[DFT (r2SCAN)] Th at the Ir(111)/TaN(0001) coincidence interface with Ta-terminated WC-type TaN, A = 1.02 nm² per solute, coincidence lattice of 16:13 surface meshes, azimuthal rotation 13.9°, TaN strained by 2.7% and 2.7% (remark: not checked against measurements; an idealized interface, with no sites tried inside the TaN; the host has moments that may be an artifact; the conductor would break within itself first): free-surface segregation energy of a substitutional solute in iridium, segregated to the Ir fracture surface (negative if bound) = -4.45 eV
[DFT (r2SCAN)] O at the coincidence interface of Ir(111) with β-Si3N4(0001), one solute atom per 1.60 nm², matched at 25:3 surface cells, rotated by 30°, Si3N4 strained by 3.2% and 3.2% (remark: not checked against measurements; an idealized interface, with no sites tried inside the Si3N4; includes a transfer of charge that parted faces wouldn't have): fracture-surface segregation energy of a solute from a substitutional site in bulk Ir to the Si3N4 fracture surface, negative if bound = -2.77 eV
[DFT (r2SCAN)] Th impurity at the Σ9 (114)[1-10] symmetric tilt grain boundary in face-centered cubic Ir, A = 1.25 nm² per solute (remark: not checked against measurements; the parted cell's thin grains changed as it relaxed): FS segregation energy with the solute staying at the site exposed by cleavage, substitutional site in bulk Ir as zero (negative = bound) = -4.83 eV
[DFT (r2SCAN)] Th at the coincidence interface of Ir(111) with Ti-terminated TiN(111), one solute atom per 1.02 nm², matched at 16:13 surface cells, rotated by 13.9°, TiN strained by 0.8% and 0.8% (remark: not checked against measurements; an idealized interface, with no sites tried inside the TiN; the conductor would break within itself first): free-surface segregation energy of a substitutional solute in iridium, segregated to the Ir fracture surface (negative if bound) = -4.48 eV
[DFT (r2SCAN)] thorium segregated at the Ir(111)∥Ti(0001) coincidence interface, one impurity atom per 1.02 nm², near-coincidence match of 16:13 surface cells, in-plane rotation 13.9°, misfit accommodated by straining the titanium 2.7% and 2.7% (remark: not checked against measurements; an idealized interface, with no sites tried inside the Ti; the interface's composition is only metastable; a lower structure may exist; the conductor would break within itself first): free-surface segregation energy of a substitutional solute in iridium, segregated to the Ir fracture surface (negative if bound) = -4.47 eV